DFT results

- tetragonal MgSi7As2 [No. 119]: r²SCAN+rVV10 E_form -0.12 eV per atom
- trigonal ordered Ba0.6Ca0.4O [No. 143]: r2SCAN E_form -2.88 eV per atom
- Ti3MoN5 [Amm2]: r2SCAN E_form -1.42 eV per atom
- HgTi2Te4 [Fd-3m]: r2SCAN E_form -0.63 eV per atom
- TaMo2C2 [R-3m]: r2SCAN E_form -0.29 eV per atom
- TaRh3Ge3 [Pnma]: r2SCAN E_form -0.43 eV per atom
- PbW2O6 [P4/mmm], no spin: r2SCAN E_form -2.05 eV per atom
- hexagonal FeRu3 [No. 187]: r2SCAN E_form 0.08 eV per atom